Calculated properties

Calculations on Rb3InP2 (space group Ibam) with r²SCAN (remark: doubtful) yield a static relative permittivity of 11.7.
With r²SCAN, we obtain for silver plumbite (Ag2PbO2) (space group C2/c) ((010) in-plane biaxial strain of +2.4%) a static relative permittivity of 12.8.
With GGA-PBEsol, we obtain for AcLuS3 (space group Cmcm) (remark: doubtful) a static relative permittivity of 18.1.
With r²SCAN, we obtain for lanthanum yttrium oxide (LaYO3) (space group P21/m) a static relative permittivity of 12.4. As measured, LaYO3 (Pnma) has a static permittivity of 29 (film, La2O3 and Y2O3 combined 1:1).